Computed values

Task: estimate the GGA-PBEsol result for Ca3AsClBr2 (space group P4/mmm).
Answer: ΔHf -1.94 eV per atom

Task: estimate the RPA@r2SCAN result for SrSb2 (space group P2_1/m) (remark: doubtful: it includes the strain energy of another functional's geometry).
Answer: ΔHf -0.77 eV per atom

Q: What does HSE give for Ca4SbS2Cl (space group I4/mmm)?
A: The ΔHf is -1.90 eV per atom.

Task: estimate the PET-OMat-S (machine-learned potential) result for delta-TaNi3.
Answer: ΔHf -0.36 eV per atom

Q: What does MS2 give for Sn3GeSi8 (space group Cm) (remark: doubtful: it includes the strain energy of another functional's geometry)?
A: The ΔHf is 0.25 eV per atom.

Q: What does LAK give for SnCl2 (space group Fm-3m) (remark: doubtful: it includes the strain energy of another functional's geometry)?
A: The ΔHf is -1.18 eV per atom.
Experimentally, SnCl2 (Pnma) has a formation enthalpy of -325.1 kJ/mol (298 K).

Q: What does AM05 give for Li2TaNbO6 (space group Imm2) (remark: doubtful: it includes the strain energy of another functional's geometry)?
A: The ΔHf is -2.57 eV per atom.

Q: What does rev-vdW-DF2 give for SnGe3P4 (space group R-3m)?
A: The ΔHf is 0.05 eV per atom.